First-principles data

| Compound | Method | Result |
|---|---|---|
| Si hopping along NH(for O)-Si⁴⁺-O at a Si(001)/SiO2 interface, model A (around 28: Si-O-Si 148° and 148°) | r2SCAN (VASP, relaxed, arrangements: 3, test path: True) | net energy change on hopping -0.639 eV; migration barrier height ΔEm 0.69 eV |
| oxygen on a monolayer of V on Cu on V(110) at -4.95% strain | r2SCAN (VASP) | oxygen adsorption energy (θ = 1/4 ML) -5.15 eV; adsorption energy E_ads of the O added between 1/4 and 1/2 ML -4.11 eV; differential O chemisorption energy (1/2 → 1 ML) -3.25 eV |
| (10-11) GB in ruthenium decorated with O in void 2 and missing its tightly packed Ru atom | PET-MAD (a learned potential) | E_seg per defect -1.35 eV; grain boundary energy (GBE) -0.141 J/m^2; excess free volume 1.03 Å |
| Ru (11-24) grain boundary with C at interstitial site 1 | LDA (CP2K, unrelaxed, minimal basis) | specific GB resistivity γ 0.4481 fΩ m² |